Calculations on Cu2ZnGeTe2S2 (C2) with r²SCAN yield a G of 31 GPa and a tensile modulus of 80 GPa.
Calculations on NaAlI4 (Pnma) with r²SCAN+rVV10 yield a G of 5 GPa and a tensile modulus of 14 GPa.